Simulation summary

## spinel CdCr2S4 (Fd-3m), (111) surface
r2SCAN results
surface energy: 1.03 J/m²

## Fe₁₃Pt₃ (111) surface (Amm2)
r2SCAN results
surface energy: 2.26 J/m²

## marcasite-type osmium diphosphide (101) surface
r2SCAN results
surface energy: 1.78 J/m²

## Mn₄Co₃ (101̄0) surface (R3̄)
r2SCAN results
surface energy: 2.40 J/m²